Calculated properties

1. bare monoclinic HfO2(001), surface Hf atom (bonded to 4 O, and to O of the adsorbate; 0.8 Å below the adsorbate-free surface's top heavy atom) beside intact adsorbed CO, coverage 0.95 per nm²: PBEsol ΔSCF on r2SCAN+rVV10 geometries (remark: its lab check passed, but had no case like this; the surface is metastable, as it has a lower form; a bond of the surface opens; less sure for a transition metal in a compound) core-level Hf 4f7/2 binding-energy shift (relative to the substrate's own line) 0.11 eV
2. CSi (space group F$\bar{4}$3m, cubic), substitutional As on the Si site at the C core of the Lomer edge dislocation, Burgers vector 1/2⟨110⟩, line along ⟨110⟩, glide plane (001), core structure: 5/7 ring, one defect per 12.3 Å of line: r2SCAN (remark: this method missed its lab check in Si; the crystal between the cell's cores is strongly sheared) binding energy to the dislocation (positive if they attract, Fermi level 0.34 eV above the valence band) 0.09 eV, binding energy to the dislocation (positive if they attract, Fermi level 1.66 eV above the valence band) 0.09 eV
3. HfSiO4 (space group I41/amd), Ti on Hf's site, charge -2, spin 1, about Cs symmetry, nucleus: Si with 4 O at 1.60 to 1.63 Å, 3.53 Å from the atom with the most spin: HSE06 net spin on the atom (in its Voronoi cell) 0.005 electrons, net s spin on the atom (in its PAW sphere) 0.001 electrons, net p spin on the atom (in its PAW sphere) 0.002 electrons, net d spin on the atom (in its PAW sphere) 0.001 electrons
4. loss of one H atom from adsorbed CH$_{3}$OH to the Rh(111) surface, leaving CH$_{3}$O* and H*, at a PF$_{3}$ precoverage of 3.0 per nm², 1.01 nm² surface supercell: harmonic transition-state theory on r2SCAN+rVV10//rev-vdW-DF2 (remark: the same calculation in rev-vdW-DF2 missed its lab check on clean surfaces' barriers; the slab's lower magnetic state isn't used) log10 of the forward rate constant in s⁻¹ (200 °C) 5.1, log10 of the forward rate constant in s⁻¹ (300 °C) 6.5, log10 of the forward rate constant in s⁻¹ (400 °C) 7.5, log10 of the backward rate constant in s⁻¹ (300 °C, per site at unit coverages) 4.3
5. amorphous In-Ga-Zn oxide (In:Ga:Zn = 1:4:1), O atom (neighbours Ga at 1.81 Å (which has 4 O), Ga at 1.92 Å (5 O), Ga at 1.97 Å (5 O)), defect-free, quenched sample 8, 1 eV broadening, energy scale calibrated to ZnO's measured peak: r2SCAN with half a core hole (remark: not checked against measurements; a learned potential made the glass) peak cross-section of the O K-edge absorption (1st of 3 peaks) 1.66 Mb, peak cross-section of the O K-edge absorption (2nd of 3 peaks) 0.68 Mb, peak cross-section of the O K-edge absorption (3rd of 3 peaks) 0.51 Mb
6. amorphous Al$_{2}$O$_{3}$ with 7.2×10¹⁴ OH/cm², reaction O-H* + WF6 → O-WF5* + HF (first ligand exchange), surface cell area 1.11 nm²: HSE06-D3(BJ)//r2SCAN+rVV10 (remark: r2SCAN+rVV10 missed its lab check on barriers; one patch of a glass that a learned potential made; other bonds change too) activation barrier (from the adsorbed state) 0.15 eV, transition-state energy (relative to the separated reactants) -1.19 eV, reverse barrier (from the adsorbed products) 0.47 eV, overall barrier (largest rise from any state to a later one, desorption included) 0.56 eV
7. α-cristobalite SiO2(101) with 4.9 single silanols per nm², band of the rock of CH3 bonded to Si (the 2nd highest in wavenumber of 4 such; one mode per cell) at the reacting site after the step O-H* + SiMe3Cl → O-SiMe2Cl* + CH4, 1.6 nm² cell: PBEsol (remark: not checked against measurements; the product may have lower forms) infrared intensity (per cell, field normal to the surface) 1.5 km/mol
8. amorphous ternary oxide containing gallium and zinc in a mole ratio of 1 to 2, O atom (bonded to 1 Ga and 2 Zn; to 1 Ga and 3 Zn without the defect; 3.84 Å from the defect) at interstitial H (charge +1; as a hydroxyl; nearest metals Ga at 2.4 Å, Zn at 2.5 Å, Zn at 2.5 Å, Zn at 2.7 Å and Zn at 2.7 Å): HSE06 on r2SCAN geometries (remark: such values missed their lab check; a learned potential made the glass; includes a lasting rearrangement of the glass) quadrupole coupling C_Q of ¹⁷O 3.71 MHz
9. interstitial F near the interface of SiO2 on Si(001) (model 2), 1.3 Å into the Si from interface 1, bonded to 2 Si at charge +1, bonded to 1 Si at charge -1: r2SCAN (remark: one site in one model; shallow levels aren't counted; includes a wider rearrangement of the stack; its rebonding leaves an atom further out short of a bond; the defect moves or rebonds away from this site; its depth differs with its charge) stable charge with the Fermi level at the VBM of Si 1 e, stable charge with the Fermi level at the CBM of Si -1 e
10. aqueous conversion of [Hf(C6H4O2)(OH)(H2O)4]⁺ (pentagonal bipyramidal, singlet, ligand bound by 2 phenolic O) to [Hf(C6H4O2)(OH)(H2O)5]⁺ (dodecahedral, singlet, ligand bound by 2 phenolic O), balanced by liquid water; ligand, in any protonation state: catecholate: LC-ωPBE-D3(BJ)/SMD//B3LYP-D4 with no outer waters (remark: not checked against measurements) standard Gibbs energy change at 25 °C 31.3 kJ/mol
11. bare Ru(0001), C atom (bonded to 3 H and Al) of intact adsorbed AlMeCl2, coverage 0.99 per nm²: PBEsol ΔSCF on r2SCAN+rVV10 geometries (remark: its lab check passed, but had no case like this; at best metastable, as a reacted form is lower) core-level C 1s binding energy (from the Fermi level, calibrated to one measured line) 282.94 eV
12. atomic Ta adsorbed on Al-terminated Al$_{3}$Ta(110) precovered with 17.9 Ta per nm², 1.4 nm² surface supercell: rev-vdW-DF2 (remark: this method missed its lab check on clean surfaces) formation energy (against Ta(s)) 0.22 eV, change in adsorption energy from the clean surface (positive if weaker) -1.98 eV
13. GaN(10$\bar{1}$0) with one NH$_{2}$ on each top Ga and one H on each top N, with adsorbed ZrCl$_{4}$, molecular adsorption, coverage 1.01 nm⁻²: r2SCAN+rVV10 shortest bond from adsorbate Zr to surface N 2.35 Å, shortest hydrogen bond (N-H···Cl, from the surface's H to the acceptor) 2.46 Å, largest change in Zr-Cl bond length on adsorption 0.143 Å
14. hydroxylated monoclinic ZrO2(-111), with 4.5 bridging OH per nm², band of the Zr-O stretch of OH bonded to Hf and Zr (one mode per cell) at the reacting site after the step O-HfCl3* + H2O → O-HfCl2(OH)* + HCl (earlier: HfCl4 binds at O-H and loses Cl as HCl), 1.3 nm² cell: r2SCAN+rVV10 (remark: not checked against measurements; the product may have lower forms; less sure, as it couples to atoms that were held) infrared intensity (per cell, field normal to the surface) 11 km/mol
15. amorphous In-Ga-Zn oxide (In:Ga:Zn = 3:1:1), O atom (bonded to 2 In and 1 Ga at 1.84 to 2.18 Å), defect-free, quenched sample 6: r2SCAN with semicore states (remark: such values missed their lab check; a learned potential made the glass) quadrupole coupling C_Q of ¹⁷O 3.78 MHz
16. intermediate in the gas-phase exchange of ligands between SnCl$_{2}$ and AlI$_{3}$ to give SnClI and AlClI$_{2}$, S = 0, new bonds formed and old bonds not yet broken: ωB97X-D3(BJ) entropy at 298 K and 1 bar relative to the separated reactants -166.1 J/(mol K), total Hirshfeld charge on the first reactant's atoms 0.07 e